monoclinic HfO2, Zr-Nb pair (Zr_{Hf}–Nb_{Hf}), net charge +1 e
functional: r2SCAN
remark: such values missed their lab check, which had only other elements
Hf 4f binding energy shift relative to defect-free bulk in the initial-state approximation (single atom 3.2 Å from the defect centre): 0.29 eV
Hf 4f binding energy shift relative to defect-free bulk in the initial-state approximation (single atom 4.4 Å from the defect centre): 0.25 eV
Hf 4f binding energy shift relative to defect-free bulk in the initial-state approximation (single atom 4.6 Å from the defect centre): 0.29 eV

antiparallel bilayer of CdI2-type ZnI2 in AbC CbA stacking, site letters run upward through the stack, cations lowercase and anions uppercase
functional: HSE06-D3(BJ) on r2SCAN+rVV10 geometries
remark: not checked against measurements; sensitive to the layer spacing, which this method didn't relax
stacking energy ΔE_stack relative to the AbC AcB registry: 99.58 meV per unit cell